| Formula | Case | Theory | Remark | ¹⁷O QCC (C_Q) [MHz] |
|---|---|---|---|---|
| amorphous In-Ga-Zn oxide (In:Ga:Zn = 3:1:1) | O atom (bonded to 1 In and 2 Ga at 1.84 to 2.10 Å), defect-free, quenched sample 5 | HSE06 on r2SCAN geometries | such values missed their lab check; a learned potential made the glass | 5.80 |